First-principles data

Crystal	Symmetry	Theory	Result
Nb$_2$PtAl intermetallic	P4/mmm	DFT-r2SCAN	electrons per atom (filled shells, Nb 4d) 4.3; band centre from the Fermi level (filled shells, Nb 4d) -2.32 eV; electrons per atom (filled shells, Pt 5d) 8.9; band centre from the Fermi level (filled shells, Pt 5d) -3.96 eV; electrons per atom (filled shells, Al 3p) 2.3; band centre from the Fermi level (filled shells, Al 3p) -3.29 eV
Ca$_2$Rh$_3$IrGa$_4$ intermetallic	P$\bar{4}$m2	DFT-r2SCAN	electrons per atom (filled shells, Ga 4p) 2.2; band centre from the Fermi level (filled shells, Ga 4p) -3.07 eV
C$_{16}$H$_{20}$Cl$_2$CuN$_4$O$_{10}$	P$\bar{1}$	r2SCAN+rVV10	electrons per atom (filled shells, C 2p) 2.7; band centre from the valence band top (filled shells, C 2p) -5.04 eV; electrons per atom (filled shells, O 2p) 4.7; band centre from the valence band top (filled shells, O 2p) -3.61 eV; electrons per atom (filled shells, Cl 3p) 1.4; band centre from the valence band top (filled shells, Cl 3p) -8.09 eV
Rh5Sn3	Pbam	DFT-r2SCAN	electrons per atom (filled shells, Rh 4d) 8.4; band centre from the Fermi level (filled shells, Rh 4d) -2.40 eV; electrons per atom (filled shells, Sn 5s) 1.3; band centre from the Fermi level (filled shells, Sn 5s) -8.40 eV; electrons per atom (filled shells, Sn 5p) 2.5; band centre from the Fermi level (filled shells, Sn 5p) -4.20 eV